First-principles data

r2SCAN predicts that an O atom (bonded to 3 Ga; 3.21 Å from the defect) (the higher in coupling of 2 such) at an O vacancy (charge 0; the missing O was bonded to 3 Ga; nearest metals Ga at 1.6 Å, Ga at 1.6 Å, Ga at 2.9 Å, Zn at 3.7 Å and Ga at 3.7 Å) in amorphous Ga-Zn oxide (Ga:Zn = 5:1) (remark: such values missed their lab check; a learned potential made the glass) has an electric quadrupole coupling constant C_Q of the O-17 nucleus of 5.87 MHz and a η_Q of 0.19.

LAK on r²SCAN geometries gives an O atom (bonded to 2 In and 1 Ga; 3.34 Å from the defect) at an O vacancy (charge 0; the missing O was bonded to 2 In and 2 Ga; nearest metals Ga at 1.5 Å, In at 1.8 Å, In at 2.2 Å, Ga at 2.5 Å and Ga at 3.7 Å) in amorphous indium-gallium oxide (1:2 In:Ga) (remark: such values missed their lab check; a learned potential made the glass) an electric quadrupole coupling constant C_Q of the O-17 nucleus of 4.48 MHz.